First-principles data

compound, system, functional, remark, result
amorphous Hf51Al34Si15 oxide, -, r2SCAN+rVV10, a learned potential made the glass, mean Born charge (Al) 2.96 e; mean Born charge (Hf) 4.77 e; mean Born charge (O) -2.16 e; mean Born charge (Si) 3.41 e
amorphous SnSiSe (atomic ratio Sn:Si:Se = 9:15:76), -, r2SCAN with HSE06's shift, a learned potential made the glass, refractive index at 1550 nm 2.489
amorphous HfSiO4, "Fe interstitial defect, mean over sites", HSE06, this method failed its lab check; a learned potential made the glass, effective correlation energy U (charge +2) 3.18 eV; effective correlation energy U (charge +1) 1.13 eV
amorphous Si26.4Al8.3O65.3, -, a learned potential, -, density 2.265 g/cm³; number density 67.854 atoms/nm³; mean coordination of the cations 4.027
amorphous FeCoB (atomic ratio Fe:Co:B = 82:6:12), -, r²SCAN, a learned potential made the glass, harmonic heat capacity (100 K) 0.234 J/(g K); harmonic heat capacity (150 K) 0.329 J/(g K); harmonic heat capacity (200 K) 0.383 J/(g K); harmonic heat capacity (250 K) 0.415 J/(g K); harmonic heat capacity (300 K) 0.435 J/(g K); harmonic heat capacity (400 K) 0.458 J/(g K)
amorphous Al22.6Si14.5O62.9, -, r2SCAN+rVV10, a learned potential made the glass; this method failed its lab check; its conductivities tend to be low, Allen-Feldman thermal conductivity (600 K) 1.38 W/(m K)
amorphous InGeSe (atomic ratio In:Ge:Se = 8:20:72), -, r2SCAN+rVV10, a learned potential made the glass; its conductivities tend to be high, Cahill-Pohl minimum thermal conductivity at 300 K 0.27 W/(m K); Cahill-Pohl minimum thermal conductivity at high temperature 0.27 W/(m K); longitudinal speed of sound 2.26 km/s; transverse speed of sound 1.23 km/s
amorphous Ta17.9Ga8.9Zn7.6O65.6, -, r2SCAN+rVV10, a learned potential made the glass, harmonic heat capacity (500 K) 0.408 J/(g K); harmonic heat capacity (600 K) 0.423 J/(g K)
amorphous Si60K21Ca19 oxide, -, r2SCAN+rVV10, a learned potential made the glass; the cells have voids, Cahill-Pohl minimum thermal conductivity at 300 K 0.89 W/(m K); Cahill-Pohl minimum thermal conductivity at high temperature 0.99 W/(m K); longitudinal speed of sound 5.17 km/s; transverse speed of sound 2.96 km/s
amorphous In23.9Ga11.4Sn3.9O60.8, -, r2SCAN with HSE06's shift, a learned potential made the glass, refractive index at 633 nm 2.068
amorphous Sb34Ge29Te37, -, r2SCAN+rVV10, a learned potential made the glass, harmonic heat capacity (500 K) 0.225 J/(g K); harmonic heat capacity (600 K) 0.226 J/(g K)
"amorphous BC:H (25 at.% B, 61 at.% C and 14 at.% H, 2.478 g/cc)", -, r2SCAN+rVV10, a learned potential made the glass; this method failed its lab check; its conductivities tend to be low, Allen-Feldman thermal conductivity (100 K) 0.421 W/(m K); Allen-Feldman thermal conductivity (150 K) 0.775 W/(m K); Allen-Feldman thermal conductivity (200 K) 1.12 W/(m K); Allen-Feldman thermal conductivity (250 K) 1.42 W/(m K); Allen-Feldman thermal conductivity (400 K) 2.05 W/(m K); Allen-Feldman thermal conductivity (500 K) 2.29 W/(m K)
amorphous B62Si22Zn16 oxide, -, r2SCAN+rVV10, a learned potential made the glass, density 2.382 g/cm³; Young's modulus 37.643 GPa; mean coordination of the cations 3.388; mean bond length 1.544 Å; formation energy -2.484 eV/atom
amorphous Si24Sr14.1O62, -, r2SCAN with HSE06's shift, a learned potential made the glass, calculated Tauc gap 6.087 eV; refractive index at 633 nm 1.604
amorphous La23.3Si12.7Al2.5Y2.5O42N17.1, -, r2SCAN with HSE06's shift, a learned potential made the glass, calculated Tauc gap 3.675 eV; refractive index at 633 nm 2.079
amorphous In58Si25Mg17 oxide, -, r2SCAN+rVV10, a learned potential made the glass, Cahill-Pohl minimum thermal conductivity at 300 K 0.99 W/(m K); Cahill-Pohl minimum thermal conductivity at high temperature 1.1 W/(m K); longitudinal speed of sound 5.37 km/s; transverse speed of sound 2.81 km/s
amorphous B24Al16O60, -, r2SCAN+rVV10, a learned potential made the glass, longitudinal speed of sound 5.84 km/s; transverse speed of sound 3.31 km/s
amorphous GeAsSe (atomic ratio Ge:As:Se = 41:25:34), -, r2SCAN+rVV10, a learned potential made the glass, electronic dielectric constant 13.1; static dielectric constant 20.1
amorphous Si79Ti21 oxide, -, r2SCAN+rVV10, a learned potential made the glass; the cells have voids; this method failed its lab check; its conductivities tend to be low, Allen-Feldman thermal conductivity at 300 K 0.889 W/(m K); thermal diffusivity at 300 K 0.515 mm²/s
amorphous GeAsSe (atomic ratio Ge:As:Se = 16:19:65), -, r²SCAN, a learned potential made the glass, static dielectric constant 8.381
amorphous Hf18.5Sc9.4Si3.8Zr3.1O65.1, -, r²SCAN, a learned potential made the glass, static dielectric constant 17.385
amorphous Sn14.9In9.2Ga8Zn6.1O61.8, -, r2SCAN+rVV10, a learned potential made the glass, mean Born charge (Ga) 3.00 e; mean Born charge (In) 3.33 e; mean Born charge (O) -2.07 e; mean Born charge (Sn) 3.98 e; mean Born charge (Zn) 2.19 e
amorphous Al54Hf26Si12La8 oxide, -, r2SCAN+rVV10, a learned potential made the glass; this method failed its lab check; its conductivities tend to be low, Allen-Feldman thermal conductivity (100 K) 0.383 W/(m K); Allen-Feldman thermal conductivity (150 K) 0.565 W/(m K); Allen-Feldman thermal conductivity (200 K) 0.705 W/(m K); Allen-Feldman thermal conductivity (250 K) 0.809 W/(m K); Allen-Feldman thermal conductivity (400 K) 0.986 W/(m K); Allen-Feldman thermal conductivity (500 K) 1.04 W/(m K)
amorphous Si31.1Al2.7O66.2, -, r2SCAN+rVV10, a learned potential made the glass; the cells have voids; this method failed its lab check; its conductivities tend to be low, Allen-Feldman thermal conductivity (100 K) 0.470 W/(m K); Allen-Feldman thermal conductivity (150 K) 0.656 W/(m K); Allen-Feldman thermal conductivity (200 K) 0.786 W/(m K); Allen-Feldman thermal conductivity (250 K) 0.880 W/(m K); Allen-Feldman thermal conductivity (400 K) 1.05 W/(m K); Allen-Feldman thermal conductivity (500 K) 1.11 W/(m K)
amorphous AsTeSe (atomic ratio As:Te:Se = 40:45:15), -, r2SCAN with HSE06's shift, a learned potential made the glass, refractive index at 1550 nm 4.000
amorphous GeTeSe (atomic ratio Ge:Te:Se = 18:32:50), -, r2SCAN+rVV10, a learned potential made the glass; this method failed its lab check; its conductivities tend to be low, Allen-Feldman thermal conductivity (100 K) 0.116 W/(m K); Allen-Feldman thermal conductivity (150 K) 0.121 W/(m K); Allen-Feldman thermal conductivity (200 K) 0.123 W/(m K); Allen-Feldman thermal conductivity (250 K) 0.124 W/(m K); Allen-Feldman thermal conductivity (400 K) 0.125 W/(m K); Allen-Feldman thermal conductivity (500 K) 0.126 W/(m K)
amorphous Hf18.5Al17.8O63.7, -, r2SCAN+rVV10, a learned potential made the glass; this method failed its lab check; its conductivities tend to be low, Allen-Feldman thermal conductivity (100 K) 0.380 W/(m K); Allen-Feldman thermal conductivity (150 K) 0.567 W/(m K); Allen-Feldman thermal conductivity (200 K) 0.718 W/(m K); Allen-Feldman thermal conductivity (250 K) 0.833 W/(m K); Allen-Feldman thermal conductivity (400 K) 1.03 W/(m K); Allen-Feldman thermal conductivity (500 K) 1.09 W/(m K)
amorphous La2O3, "interstitial Au, mean over sites", HSE06, this method missed its lab check; a learned potential made the glass, vertical level above valence band (charge +3 to +2) 3.74 eV; vertical level below conduction band (charge +3 to +2) 0.99 eV; vertical level above valence band (charge +2 to +1) 2.58 eV; vertical level below conduction band (charge +2 to +1) 2.18 eV; vertical level above valence band (charge 0 to +1) 1.27 eV; vertical level below conduction band (charge 0 to +1) 3.46 eV
amorphous GeAsS (atomic ratio Ge:As:S = 26:39:35), -, r2SCAN+rVV10, a learned potential made the glass, harmonic heat capacity (500 K) 0.407 J/(g K); harmonic heat capacity (600 K) 0.411 J/(g K)
amorphous Hf29.3Sr7.4Al2.3O43.9N17.1, -, r2SCAN+rVV10, a learned potential made the glass, mean Born charge (Al) 2.77 e; mean Born charge (Hf) 4.64 e; mean Born charge (N) -3.06 e; mean Born charge (O) -2.51 e; mean Born charge (Sr) 2.65 e
amorphous Zn20.5Ge10.7In5.3Sn4.5O58.9, -, r2SCAN+rVV10, a learned potential made the glass; this method failed its lab check; its conductivities tend to be low, Allen-Feldman thermal conductivity at 300 K 0.745 W/(m K); thermal diffusivity at 300 K 0.292 mm²/s
amorphous Si21.3Ge12O66.7, -, r2SCAN+rVV10, a learned potential made the glass, Cahill-Pohl minimum thermal conductivity at 300 K 0.91 W/(m K); Cahill-Pohl minimum thermal conductivity at high temperature 1.0 W/(m K); longitudinal speed of sound 5.05 km/s; transverse speed of sound 3.05 km/s